Simulation summary

According to TASK, N_O with an additional H near the a-SiO2/a-InGaZnO4 interface, model 2 (distance from interface 2 into the amorphous InGaZnO4: 3.5 Å) (remark: one site in one model; one charge is only metastable; the glass itself may hold the carrier; the passivant doesn't stay bonded at the defect; includes a wider rearrangement of the stack; the same calculation in HSE06 missed its lab check) has a (+2/+1) charge transition level above the VBM of amorphous InGaZnO4 of -0.77 eV.